Simulation summary

At the HSE06 (VASP, on relaxed structures, force limit: 0.02, spin orbit: False) level, P hopping along O-Ge(for Si⁴⁺)-O at a Si(001)/SiO2 interface, model A (around 28: Si-O-Si 148° and 148°) shows a migration barrier of 1.61 eV.
At the r2SCAN level, a Σ17(334) grain boundary in Mo with C in hole 1 shows a segregation energy per defect of -2.04 eV, a boundary energy of 0.91 J/m², an excess volume of 0.351 Å and a specific resistance of 0.853 fΩ m².
According to r2SCAN (our DFT code, on a learned potential's structure, mesh ang: 28, transmission mesh ang: 130), the Ru (10-13) GB + C interstitial (site #1) has a specific resistance of 0.383 fΩ m².
According to r2SCAN, P for Si in plane 1 (site 3, with 4 Co and 2 Si as neighbours) at a contact of amorphous Co0.50Si0.50 on Si, sample 1 has a volume added by the dopant of -0.881 Å³, an energy left once the dopant is taken out of 0.00040 eV and a volume change left once the dopant is taken out, in size of 0.025 Å³.
At the the mean of r2SCAN and BEEF-vdW level, the O/Os(0001) system at an applied strain of -2% shows a O adsorption energy at 1/4 ML of -2.40 eV, a O adsorption energy from 1/4 to 1/2 ML of -1.99 eV and an energy of swapping the top two layers under oxygen of 0.00 eV/atom.
According to HSE06 (CP2K, on relaxed structures), Sb hopping along Si⁰-Si²⁺-O at a Si(001)/SiO2 interface, model B (entry 30: Si-Si 2.37 Å, Si-O-Si 143°) has a formation energy relative to the atom in crystalline Si of 2.38 eV.
According to CCSD(T) at the basis limit, the insertion of P(OH) into the H$_{3}$Si–SiH$_{3}$ bond has an insertion barrier of 2.13 kJ/mol, a reaction energy of -270.65 kJ/mol and a singlet-triplet gap of the attacker of -62.76 kJ/mol.
According to the mean of r2SCAN and BEEF-vdW, O/Ru(1 ML)/Pd(111) (ε = +0.8%) has a O adsorption energy at 1/4 ML of -3.35 eV and an energy of swapping the top two layers under oxygen of 0.47 eV/atom.
According to the mean of r2SCAN and BEEF-vdW, oxygen on a monolayer of Ni on Pd on Pt(111) at -2.5% strain has a O adsorption energy at 1/4 ML of -2.97 eV, a upright O vibration at 1/4 ML of 393 cm⁻¹ and an energy of swapping the top two layers under oxygen of 0.57 eV/atom.
According to CCSD(T) at the basis limit, the insertion of GeH$_{2}$ into the H$_{3}$Si–SiH$_{2}$F bond has an insertion barrier of -6.53 kJ/mol, a reaction energy of -184.29 kJ/mol and a singlet-triplet gap of the attacker of 112.28 kJ/mol.
At the r2SCAN (VASP, on a learned potential's structure, cutoff ev: 450, mesh ang: 45, semicore: True) level, form II of the (10-14) grain boundary in Ru shows a boundary energy of 1.911 J/m².
According to r2SCAN, a Σ5(210) CSL boundary in Rh decorated with B at interstice no. 1 has a segregation energy per defect of -1.13 eV, a boundary energy of 0.36 J/m², an excess volume of 0.542 Å and a specific resistance of 0.378 fΩ m².
At the r2SCAN level, arsenic replacing silicon at site 1 (surrounded by 2 Ge and 2 Si) in atomic layer 3 of sample 6 of an amorphous Ti$_{0.50}$(Si,Ge)0.50 contact on Si$_{0.5}$Ge$_{0.5}$ shows a volume added by the dopant of 1.71 Å³, an energy left once the dopant is taken out of 0.0017 eV and a volume change left once the dopant is taken out, in size of 0.18 Å³.
According to LDA (CP2K, on a learned potential's structure, grid ry: 600, mesh ang: 28, transmission mesh ang: 130), a Σ5(310) grain boundary in Mo with S in hole 1 and S in hole 2 has a specific resistance of 1.804 fΩ m².
According to r2SCAN, Al for Si in plane 5 (site 3, with 4 Si as neighbours) at a contact of amorphous Ti0.50Si0.50 on Si, wide sample 3 has a volume added by the dopant of 3.29 Å³, an energy left once the dopant is taken out of 0.00017 eV and a volume change left once the dopant is taken out, in size of 0.28 Å³.
At the a tunnelling model on HSE06 with spin–orbit coupling level, B replacing Si in atomic plane 1 of the interface between amorphous Ti$_{0.50}$Si$_{0.50}$ and Si (site 5, coordinated to 1 Ti and 4 Si, wide sample 6) shows a log10 of the contact resistivity in Ω cm² of -8.71.
At the r2SCAN level, sample 3 of the junction between amorphous Ti$_{0.50}$(Si,Ge)0.50 and the underlying Si$_{0.5}$Ge$_{0.5}$ with one S atom in an interstice of the film (site 1, coordination shell of 1 Ti, 3 Ge and 2 Si) shows a volume added by the dopant of 35.2 Å³, an energy left once the dopant is taken out of -0.0010 eV and a volume change left once the dopant is taken out, in size of 1.1 Å³.
According to CCSD(T) at the basis limit, the insertion of SiH$_{2}$ into the H$_{3}$Si–SiH$_{2}$Cl bond has an insertion barrier of -10.01 kJ/mol, a reaction energy of -229.13 kJ/mol and a singlet-triplet gap of the attacker of 92.14 kJ/mol.
According to RPA (VASP), the O/Cu(111) system at an applied strain of +9% has a O adsorption energy at 1/4 ML of -1.82 eV and a O adsorption energy from 1/4 to 1/2 ML of -0.83 eV.
According to r2SCAN (VASP, on a learned potential's structure, mesh: 2), S hopping along Si²⁺-O-Si⁴⁺ at a Si(001)/SiO2 interface, model A (across 15: Si-O-Si 142°) has a migration barrier of 0.9 eV.
At the r2SCAN (our DFT code, on a learned potential's structure, mesh ang: 28, transmission mesh ang: 130) level, a Σ = 11 (113) CSL boundary in copper with one O atom in each of voids 1 and 2 shows a specific resistance of 1.486 fΩ m².
At the BEEF-vdW (VASP, free layers: 2, k points: 12, layers: 4) level, the O/Ni(111) system at an applied strain of +1.5% shows a O adsorption energy at 1/4 ML of -2.24 eV and a change in work function at 1/4 ML of 0.87 eV.
At the r2SCAN level, a Σ5(210) CSL boundary in Mo decorated with O at interstice no. 2 shows a segregation energy per defect of -2.42 eV and an excess volume of 0.507 Å.
According to kinetic Monte Carlo on BEEF-vdW (VASP), atomic oxygen on the W(110) surface following a 10 L O$_{2}$ exposure at 300 K has an oxygen coverage of 0.81 ML.